DFT results

## Sc-doped GaSb (F-43m, 5.5×10²⁰ cm⁻³, 3.12% of Ga sites substituted), r2SCAN+rVV10-optimized lattice of the undoped material, ordered uncharged dopants
r²SCAN results
remark: not checked against measurements
calculated change in the band gap from the dopants' lattice strain alone: -0.064 eV